Simulation summary

At the PBEsol+SOC level, the (11-20) surface of BaMoF6 (space group R-3m) (3.7 Å film) shows an ionization energy of 4.81 eV. At the sX-LDA level, ordered Mg0.5Hg0.5S (010) (space group No. 8) (t_film = 10.3 Å) shows an ionization energy of 6.67 eV. According to HISS+SOC, ZrAl2PbO6 (11-20) (space group No. 164) (t_film = 5.2 Å) has an ionization energy of 5.62 eV. At the DFT-LDA level, the (001) surface of MgB4 (space group Pnma) (7.4 Å film) shows an ionization energy of 3.98 eV.